Simulation summary

Within rev-vdW-DF2, an ordered monolayer of the carboxylic acid C5H10O2 (R-COOH → RCOO* + ½ H2, R = butyl) on bare (100) surface of TiN (remark: not checked against measurements; a small difference, which magnifies errors) is found to have a reaction energy per additional molecule as coverage goes from 3.20 to 3.74 nm⁻² (negative if favourable) of -2.4 eV and a reaction energy per additional molecule as coverage goes from 3.74 to 4.48 nm⁻² (negative if favourable) of -2.7 eV.

Within rev-vdW-DF2//r²SCAN+rVV10, an inhibitor layer of hexanethiol (bound by HexSH → C6H13S* + ½ H2) on bare (0001) face of ruthenium (1.57 nm² surface unit cell) (remark: r2SCAN+rVV10 missed its lab check on layers' densities and losses) is found to have a reaction energy per additional molecule on increasing the coverage from 0 to 0.6 nm⁻² of -2.84 eV, a reaction energy per additional molecule on increasing the coverage from 0.6 to 1.3 nm⁻² of -2.83 eV, a reaction energy per additional molecule on increasing the coverage from 1.3 to 1.9 nm⁻² of -2.93 eV, a reaction energy per additional molecule on increasing the coverage from 1.9 to 2.5 nm⁻² of -2.27 eV, a reaction energy per additional molecule on increasing the coverage from 2.5 to 3.2 nm⁻² of -2.08 eV and a reaction energy per additional molecule on increasing the coverage from 3.2 to 3.8 nm⁻² of -2.43 eV.